DFT results

DFT (PBE) gives MgCu2-type ZrV2 a unit-cell edge length a of 7.357 Å. Experimentally, it has a = 7.439 Å (C15).

DFT (PBE) predicts that ordered Sn0.25Si0.25Ge0.5S2 (C2) has a hole effective mass (harmonic mean over directions) of 0.900 m_e and an energy of mixing ΔE_mix (reference states: SiGe3S8 and Sn3SiS8, both in space group C2) of 2.839 meV/atom.

DFT (PBE) predicts that a (11-20)-oriented surface of Cr2NCl (P3m1) (slab thickness = 7.8 Å) (remark: doubtful: it includes the strain energy of another functional's geometry) has a γ_surf of 0.64 J/m^2.

DFT (LDA) predicts that S on the N site in HfZrCN (P3m1) (1-in-9 replacement) has a mean density of states in a window of roughly ±0.4 eV centred on EF of 0.314 states/eV per atom.